First-principles data

Crystal	Space group	System	Method	Remark	Result	experimental value
Sc3Zr2TiCo6	Cmmm	+2.4% biaxial strain in the (001) plane, other dimensions held	r²SCAN	doubtful	average nearest-neighbor distance ⟨dNN⟩ 2.712 angstrom; minimum distance from Ti to its nearest neighbors 2.679 angstrom; longest center-to-vertex distance in the Ti coordination polyhedron 2.715 angstrom	-
Ni₂CuIn	P4/mmm, #123	-	HSE	doubtful: it includes the strain energy of another functional's geometry	ΔEf -0.1 eV atom⁻¹	-
GaAsS₄	I-4, #82	-	GGA-PBEsol	-	average volume per atom 23 Å³ per atom	-
reidite (ZrSiO4)	I41/a	+0.8% biaxial strain in the (001) plane	LDA	-	theoretical energy band gap 4.1 eV	unstrained ZrSiO4 (phase not stated): band gap 6.5 eV (approximate)
TiVMoCo	F-43m, #216	-	GGA-PBEsol	-	C44 80.20 GPa; direction-averaged Drude plasma frequency 3.228 eV; (ρλ)_avg over directions 17.28 10⁻¹⁶ Ω m²; Poisson's ratio (Voigt–Reuss–Hill average) 0.300; longitudinal wave speed cL in a polycrystal 6.624 km/s; transverse wave speed cT in a polycrystalline solid 3.541 km/s	-
GaAl₃N₃As	Pm, #6	-0.8% uniaxial strain along [100]	r²SCAN	-	length of lattice vector a 5.326 angstrom; lattice parameter b 3.326 angstrom; unit-cell parameter c 5.908 angstrom; ρ_calc 4.246 g/cm³; average nearest-neighbor distance ⟨dNN⟩ 1.959 angstrom; minimum distance from N to its nearest neighbors 1.856 angstrom	-
CaZnBr₂	R-3m, #166	-	MS-PBEl	doubtful: it relaxed to a cell whose proportions differ from the given one's by over 8%	mh* (harmonic average over directions) 1.433 m_e	-
NiTeSe	Pmn21	-	MACE-MPA-0 (machine-learned potential)	-	average volume per atom 20 Å³ per atom	-
Mg₂TaN₃	C2/m, #12	-	TASK	-	effective mass of electrons 0.43 m_e	-
Ni₂Cu₂Al	I4/mmm, #139	-2% biaxial strain in the (001) plane	r²SCAN	-	average volume per atom 11 Å³ per atom	-
Na2ZnSnSeS3	Cm	-	r²SCAN	-	ρ_calc 3.280 g/cm³; average nearest-neighbor distance ⟨dNN⟩ 2.471 angstrom; length of lattice vector a 7.892 angstrom; lattice parameter b 7.788 angstrom; unit-cell parameter c 7.688 angstrom; angle between the a and c axes of the conventional cell 119.7 deg	-
Zr₃CuZn₂	P4/mmm, #123	on the lattice of Ti3CuZn2	HSE	without LO-TO splitting	highest optical phonon frequency at Γ 255 cm-1	-
PdAu2Zn	P4mm	-	GGA-PBEsol	-	average volume per atom 15 Å³ per atom	-
Na₂HgSiSe₄	I-42m, #121	-	HISS	-	average volume per atom 28 Å³ per atom	-
MoCu₃	P4/mmm, #123	-	LDA	-	ΔEf 0.1 eV atom⁻¹	-
ordered Mg₀.₅Hg₀.₅Si₀.₅Ge₀.₅As₂	I-4, #82	-	PET-OMat-S (machine-learned potential)	-	average volume per atom 25 Å³ per atom	-